Calculated properties

- CaF2 in Fm-3m, La on Ca's site, net spin 1 μB at charge 0 and 0 μB at charge -1, in a metastable form at charge -1: DD-r2SCAN (remark: a lower electronic state was found; such values missed their lab check) relaxation energy in charge state 0, from the equilibrium geometry of charge state -1 1.46 eV, Huang–Rhys factor S for relaxation in charge state 0 from the geometry of charge state -1 35, ħω_eff, charge state q = 0, along the 0/-1 configuration coordinate 35 meV, relaxation energy in charge state -1, from the equilibrium geometry of charge state 0 1.31 eV, Huang–Rhys factor S for relaxation in charge state -1 from the geometry of charge state 0 30, ħω_eff, charge state q = -1, along the 0/-1 configuration coordinate 37 meV
- amorphous Ga-Zn oxide (Ga:Zn = 1:5), Zn atom (bonded to 4 O at 1.90 to 2.01 Å), defect-free, quenched sample 4: LAK on r2SCAN geometries (remark: such values missed their lab check; a learned potential made the glass; the sign means little, as η is near 1) ⁶⁷Zn quadrupolar coupling constant C_Q -11.9 MHz
- β-Si3N4(0001) (6.0 NH2/nm², 6.0 NH/nm²), C atom (in a molecule with no bond to the surface; bonded to O and Co; one of 6 alike) of intact adsorbed dicobalt hexacarbonyl tert-butylacetylene, surface coverage 0.67 nm⁻²: r2SCAN on r2SCAN+rVV10 geometries (remark: less sure, as electrons probably drifted into a level that the hole pulls down) Q_Bader of C (final state, incl. core-hole charge) 0.46 e, adsorbate Bader electron gain in the core-hole state (overstates charge transfer) 0.07
- wurtzite aluminium nitride in No. 186, complex formed by Zr at the Al position and O at the N position, charge -2, atom: O with 3 Al at 1.79 to 1.98 Å, 1 Zr at 2.10 Å and 1 N at 2.30 Å, part of the defect: PBEsol ΔSCF on r2SCAN geometries (remark: such values missed their lab check) O 1s binding energy minus that of oxygen substituting for nitrogen in charge state +1 -4.00 eV